Computed values

crystal & system & theory & remark & O 1s core ionization energy (relative to the vacuum level of the surface with no adsorbate, calibrated using one experimental peak) [eV] & ΔBE(O 1s) vs. the substrate peak [eV] \\
\hline
pristine (-111) facet of m-HfO2 & O atom (bonded to C; 2.7 Å above the adsorbate-free surface's top heavy atom; one of 2 alike) of intact adsorbed W(CO)6, coverage 0.76 × 10¹⁴ cm⁻² & PBEsol ΔSCF on r²SCAN+rVV10 geometries & its lab check passed, but had no case like this & 538.29 & 2.63 \\